{"formula": "appearance of Cl⁺ from gaseous IrF2Cl under electron impact (co-products: IrF2 + 2 e⁻)", "xc": "CCSD(T)//ωB97X-D3(BJ)", "remark": "not checked against measurements", "0 K thermochemical limit for the reaction [eV]": 15.40}